At the DFT-HSE06 level, a two-dimensional (2D) nanosheet of copper indium ditelluride in P-4m2 (1 layer) shows an ionisation energy of 5.17 eV.
At the rev-vdW-DF2 level, a two-dimensional (2D) nanosheet of SnZnS2 in R3m (1 layer) (remark: doubtful) shows an ionisation energy of 6.20 eV.
According to DFT (LDA), GaAl4P4As (010) in Cm (3.9 Å film) has an ionisation energy of 6.04 eV.
According to HSE06@PBE, the (100) surface of Ge4Si in C2/m (5.7 Å film, hydrogen-capped) has an ionisation energy of 5.36 eV.
At the DFT-r2SCAN level, Al5P4As (11-20) in R3m (7.8 Å film) shows an ionisation energy of 5.93 eV.
At the DFT-PBE level, Cd2PI (11-20) in R3m (6.5 Å film) shows an ionisation energy of 5.39 eV.
At the LAK level, germanium(IV) selenide (110) in I-42d (15.0 Å film) shows an ionisation energy of 6.45 eV.
According to r2SCAN+rVV10, a two-dimensional (2D) nanosheet of dibismuth tritelluride in R-3m (1 layer) has an ionisation energy of 5.64 eV. Measurements on Bi2Te3 (R-3m) find an ionisation energy of 5.3 eV (photoemission threshold).
According to rev-vdW-DF2, SnSiGe2 (11-20) in R3m (4.2 Å film, hydrogen-capped) has an ionisation energy of 5.14 eV.
According to BLYP, copper(I) gallium oxide (100) in Pna21 (8.0 Å film) has an ionisation energy of 5.10 eV.
At the rev-vdW-DF2 level, a two-dimensional (2D) nanosheet of CoIrCl6 in C2 (1 layer) shows an ionisation energy of 6.49 eV.
At the DFT-PBEsol level, Al2NP (11-20) in R3m (5.2 Å film) shows an ionisation energy of 5.14 eV.
According to DFT-PBEsol, InGaAlAs3 (010) in Imm2 (4.1 Å film) has an ionisation energy of 5.23 eV.
At the DFT-PBEsol level, GaInO3 (0001) in R-3 (4.7 Å film) shows an ionisation energy of 5.34 eV.
At the B3LYP level, Cs2TiBrICl4 (100) in I4mm (11.1 Å film) shows an ionisation energy of 6.93 eV.
At the DFT-PBE level, the (11-20) surface of Ga2NP in R3m (7.1 Å film) shows an ionisation energy of 5.31 eV.
At the PBEsol+D3(BJ) level, α-potassium tetrahydridoborate (110) in F-43m (9.4 Å film) shows an ionisation energy of 6.49 eV.
According to DFT-PBEsol, InGaAlN3 (001) in P21 (14.7 Å film) has an ionisation energy of 6.14 eV.
At the DFT-PBEsol level, the (110) surface of SnSeS in Imma (13.3 Å film) shows an ionisation energy of 5.82 eV.
According to DFT-PBEsol, theta-aluminum(III) oxide (100) (22.9 Å film) has an ionisation energy of 6.81 eV.
According to DFT-r2SCAN, CuPt-ordered Ga2AsSb (11-20) in R3m (10.6 Å film) has an ionisation energy of 4.90 eV.
According to DFT-PBE, Rb2NiTe2 (010) in Immm (16.3 Å film) has an ionisation energy of 3.55 eV.
At the DFT-HSE06 level, a two-dimensional (2D) nanosheet of Pt3Se2S4 shows an ionisation energy of 6.67 eV.
At the DFT (LDA) level, the (100) surface of Sc3In2N5 in C2/m (18.6 Å film) shows an ionisation energy of 3.90 eV.
According to HSE06@PBE, a (10-10) film of InAs (about 8 Å thick) has an ionisation energy of 5.26 eV.
According to rev-vdW-DF2, In2GaAs3 (100) in I-4m2 (6.2 Å film) has an ionisation energy of 4.97 eV.
According to rSCAN, the (11-20) surface of wurtzite AlP in P63mc (11.6 Å film) has an ionisation energy of 6.11 eV.
According to PBEsol+D3(BJ), the (11-20) surface of ZnSiN2 in P3m1 (4.6 Å film) has an ionisation energy of 5.65 eV.
According to PBE+D3, the (11-20) surface of LaLuO3 in P3m1 (5.6 Å film) has an ionisation energy of 3.95 eV.
At the DFT-HSE06 level, Ba2S3 (110) in I41md (6.5 Å film) shows an ionisation energy of 4.58 eV.
At the PBE+D3(BJ) level, Al2AsP (010) in Pmc21 (20.4 Å film) shows an ionisation energy of 5.27 eV.
At the DFT-PBE level, chalcopyrite copper aluminium disulphide (110) in I-42d (5.6 Å film) shows an ionisation energy of 5.67 eV.